According to PBEsol, VSe (P6_3/mmc) (remark: not the ground state) has a DOS within ~0.2 eV of EF of 0.997 states/eV per atom, a spin polarisation in the vicinity of the Fermi level of 42.21 %, a maximum atom-resolved spin moment of 1.684 μB, a direction-averaged Drude plasma frequency of 3.615 eV, a ħω_p,ab of 2.679 eV and a Drude plasma energy ħω_p along the c axis of 4.985 eV.

According to RPBE, fluorite-type CoSi2 (Fm-3m) (-1% strain applied along the [001] axis) has a DOS within ~0.2 eV of EF of 0.356 states/eV per atom, a mean Fermi speed of 7.267 10⁵ m/s, a direction-averaged Drude plasma frequency of 6.279 eV, a ħω_p,ab of 6.311 eV, a Drude plasma energy ħω_p along the c axis of 6.214 eV and an orientation-averaged ρλ product of 9.451 10⁻¹⁶ Ω m². Experimentally, unstrained CoSi2 (Fm-3m) has a plasma energy of 5.8 eV (optical).